{"formula": "Al substituting for Cu at the coincidence interface of Al-terminated θ-CuAl2(001) with two sheets of graphene", "case": "1.08 nm² of interface per antisite defect, lattices rotated 15° and matched at 3:20 surface cells, imposed graphene strains 3.5% and -0.4%", "xc": "r2SCAN+rVV10", "remark": "not checked against measurements; an idealized interface, with no sites tried inside the graphene", "antisite free-surface segregation energy, CuAl2 fracture surface vs bulk CuAl2 substitutional site (negative if favourable) [eV]": -0.04}
{"formula": "dissociation of adsorbed Co(PF2) into adsorbed Co and adsorbed PF2 on the mixed Al/Co-terminated CoAl(110) surface", "xc": "rev-vdW-DF2", "remark": "this method puts whole depositions too far uphill; the program warned about an electronic state", "reaction energy at infinite separation of the adsorbed species [eV]": -0.61}
{"formula": "AlN(10-10) + 13.0 Cl/nm² (adsorbed on the bare surface)", "case": "reaction HCl(g) → Cl(surface) + 1/2 H2(g), 0.93 nm² supercell", "xc": "rev-vdW-DF2//r2SCAN+rVV10", "remark": "not checked against measurements; a rebuilt layer, which a real surface needn't reach", "mean energy change of the reaction on going from zero to this coverage [eV]": -0.32}
{"formula": "IGZO", "sg": "P2/m, monoclinic", "case": "Pt_Ga center, Ga and Zn ordered in rows, charge 0, spin 1/2, about Cs symmetry, nucleus: Pt with 5 O at 2.02 to 2.18 Å, part of the defect and with the most spin", "xc": "HSE06", "N↑ − N↓ in the atom's Voronoi cell [electrons]": 0.606, "N_s↑ − N_s↓ in the atom's PAW sphere [electrons]": 0.017, "net p-electron spin within the atom's projector augmented-wave sphere [electrons]": 0.008, "d-orbital spin population in the atom's PAW sphere [electrons]": 0.509}
{"formula": "bare Mo(110) slab", "case": "N atom (in C2H6N; bonded to 2 C, and to 2 Mo of the surface) of reacted Mo(NtBu)2(NMe2)2 (split into C10H24MoN3 (on Mo) and C2H6N (on Mo)), areal coverage of 0.65 per square nanometer", "xc": "PBEsol ΔSCF on r2SCAN+rVV10 geometries", "remark": "not checked against measurements; other products may be lower", "core-level N 1s binding-energy shift (relative to N bonded to 2 C and Mo in gaseous Mo(NtBu)2(NMe2)2, after adding the adsorbate-free surface's work function) [eV]": 0.15}
{"formula": "amorphous In-Zn oxide (In:Zn = 2:1)", "case": "In atom (bonded to 5 O; to 6 O without the defect; 2.25 Å from the defect) at an O vacancy (charge 0; the missing O was bonded to 3 In; nearest metals In at 1.6 Å, In at 2.0 Å, In at 2.3 Å, In at 3.6 Å and In at 3.6 Å)", "xc": "r²SCAN", "remark": "not checked against measurements; a learned potential made the glass; it may ionize in a larger cell; with the core hole its sign may differ", "initial-state In 1s core-level shift (CLS) from the mean In binding energy in the defect-free film [eV]": 0.10, "initial-state indium 1s core-electron binding energy minus that of the same atom without the defect [eV]": 0.50}
{"formula": "AlH3(N(CH3)3) adsorbed on Al-terminated θ-CuAl2(001) precovered with 15.7 Al per nm²", "case": "1.46 nm² cell", "xc": "optB88-vdW//rev-vdW-DF2", "remark": "the same calculation in rev-vdW-DF2 missed its lab check on clean surfaces", "energy of adsorption (negative = exothermic) [eV]": -1.11, "ΔE_ads relative to the clean surface (positive = weaker adsorption) [eV]": 0.61}
{"formula": "silicon", "sg": "Fd-3m, cubic", "case": "Si primary knock-on atom (PKA), 144-atom simulation box at 0 K, 4 bonded Si neighbours, knock-on along [-0.17 -0.23 1] at 39° to the direction towards one of them, Si atom 1.8 Å forward along the recoil axis and 1.5 Å off it", "xc": "r2SCAN molecular dynamics", "peak displacement of the struck atom (20.6 eV recoil) [Å]": 5.57}
{"formula": "clean AlAs (110)", "case": "reaction Be (adatom) + Al (top layer) → Be (top layer) + Al (adatom) (an adatom's exchange into the top layer), 1.36 nm² supercell", "xc": "r2SCAN+rVV10", "remark": "not checked against measurements", "activation energy [eV]": 0.60, "backward reaction barrier [eV]": 0.69}
{"formula": "the gas-phase dissociative electron attachment e⁻ + CoH(CO)4 → Co(CO)4⁻ + H", "xc": "PBE0-D3(BJ)//ωB97X-D3(BJ)", "remark": "not checked against measurements; the double hybrid and the other functionals disagree", "minimum energy thermochemically required for the reaction at 0 K [eV]": -0.10}
{"formula": "a 4-atom Ti cluster on TiN(111), with a full layer of O in the places of the next N", "case": "unreacted with the surface", "xc": "PBEsol", "remark": "the same calculation in r2SCAN+rVV10 missed its lab check; rests on an intact structure that is metastable against reacting with the surface; its magnetic state differs between methods; an idealized termination", "energy of the heaped or upright form less the flat-lying form [eV]": 1.10}
{"formula": "a-Ta2O5 with an OH site density of 4.7 sites/nm²", "case": "reaction O-H* + Ru(EtCp)2 → O-Ru(EtCp)* + EtCpH (Ru(EtCp)2 = bis(ethylcyclopentadienyl)ruthenium) at a full inhibitor layer of trimethoxy(propyl)silane (bound by Si(nPr)(OMe)3 + H* → SiC5H13O2* + CH4O; 1.6 per nm²), 1.27 nm² slab cell, gas phase at 10 Pa", "xc": "transition-state theory on r2SCAN+rVV10", "remark": "not checked against measurements; an unconfirmed saddle; one patch of a glass that a learned potential made; the separated products may be too high; the slab has a lower form; with estimated vibrations", "log10 of the net rate per site in s⁻¹ at 150 °C, ignoring competing reactions": -14.6, "log10 of the net rate per site in s⁻¹ at 250 °C, ignoring competing reactions": -11.0, "log10 of the net rate per site in s⁻¹ at 350 °C, ignoring competing reactions": -9.0}